Zr10AlSnSb4 [I422] by r2SCAN → per-atom electron population of the occupied Zr(4d) states 3.2, Zr 4d-band center vs. E$_F$ (occupied states) -1.77 eV, per-atom electron population of the occupied Al(3p) states 2.3, Al 3p-band center vs. E$_F$ (occupied states) -2.59 eV, per-atom electron population of the occupied Sn(5s) states 1.2, Sn 5s-band center vs. E$_F$ (occupied states) -8.43 eV
Zr$_6$TaIr$_5$ [Cmmm] by r2SCAN → L* value 81, a* value 1, color parameter b* 4, chroma C* 4
Pd2UP2 [P-3m1] by r2SCAN → μ_U 2.06 Bohr magnetons, μ_Pd 0.06 Bohr magnetons
CuCr$_2$WO$_8$ [Cmmm] by r²SCAN+U → per-atom electron population of the occupied O(2p) states 4.9, O 2p-band center vs. E$_F$ (occupied states) -3.91 eV